Calculated properties

When LaY3Sc (C2/c) is calculated with r2SCAN, the average volume per atom is 32.6 Å^3/atom.

We ran r²SCAN+rVV10 on CsLiMgPo2 (I-4m2) and found that its ΔE(VB1–VB2) is 0.00 eV.

When Mn3FeNb8O24 (P2, No. 3) is calculated with r²SCAN+U, the average QTAIM charge of Mn is 1.63 e, the average QTAIM charge of Fe is 1.57 e, the average QTAIM charge of Nb is 2.84 e and the average QTAIM charge of O is -1.22 e.

We ran r²SCAN+rVV10 on InSbSe2 (R-3m, No. 166) and found that its absorptive part of the interband relative permittivity at 0.5 eV is 40, its absorptive part of the interband relative permittivity at 0.75 eV is 39, its absorptive part of the interband relative permittivity at 1 eV is 41, its absorptive part of the interband relative permittivity at 1.25 eV is 56, its absorptive part of the interband relative permittivity at 1.5 eV is 55 and its absorptive part of the interband relative permittivity at 2 eV is 35.

When C30H41KO6Si (R3m) is calculated with r²SCAN+rVV10, the average Bader volume of K is 20.1 Å³, the average Bader volume of H is 7.4 Å³, the average Bader volume of Si is 4.8 Å³, the average Bader volume of C is 10.4 Å³ and the average Bader volume of O is 12.8 Å³.

When C7H13Cl2Mo2NO6 (P-1, No. 2) is calculated with r²SCAN+rVV10, the me* at 24° from [110] is 17 m_e, the electron effective mass in a direction tilted 21 degrees from the a axis is 27 m_e and the electron mass 14° off the ab-plane normal is 34 m_e.

When CoPtSn4 (P4/mmm, No. 123) is calculated with r2SCAN (remark: metallic, and in good metals electrons carry most of the heat), the Pugh's ratio B/G is 2.70, the longitudinal sound velocity is 4.06 km/s, the shear sound velocity is 2.02 km/s, the average speed of sound is 2.27 km/s, the θD is 245 K and the κph,min is 0.59 W/m·K.

When BiB2O4(OH) (P3_1, No. 144) is calculated with r²SCAN shifted to the HSE06 gap, the direct absorption onset at α = 1 μm⁻¹ is 5.37 eV, the calculated excess of the optical onset over the energy gap is 0.23 eV, the direct absorption onset at α = 10 μm⁻¹ is 5.65 eV, the optical absorption coefficient for vertical transitions at a wavelength of 589 nm is 0.00 per μm and the maximum theoretical PV efficiency for a 0.5-micrometer-thick absorber (direct absorption only) is 0.0 %.

We ran r2SCAN on Cr2NiRh5 (I4/mmm, No. 139) and found that its magnetic moment is 0.32 μB per atom.

When Cs2TcCl2F4 (C2/m, No. 12) is calculated with r²SCAN+rVV10, the calculated electronic band gap is 2.41 eV.

When C30H36Br2N2O4 (P-1, No. 2) is calculated with r²SCAN+rVV10, the average Bader volume of C is 8.3 Å³, the average Bader volume of H is 6.9 Å³, the average Bader volume of O is 16.2 Å³, the average Bader volume of N is 11.1 Å³ and the average Bader volume of Br is 33.9 Å³.

We ran r²SCAN+rVV10 on RbIBr (I4/mmm, No. 139) and found that its ΔE(VB1–VB2) is 0.00 eV.